Calculated properties

crystal & symmetry & method & a [Å] & lattice parameter c [Å] & calculated density [g/cc] & average nearest-neighbour interatomic distance [Å] & experimental value \\
\hline
smithsonite (ZnCO3) & R-3c & PBE & 4.720 & 15.26 & 4.244 & 1.468 & a = 4.653, c = 15.025 Å (calcite type (smithsonite), 299 K, X-ray diffraction), density 4.43 g/cm³ (smithsonite, X-ray density) \\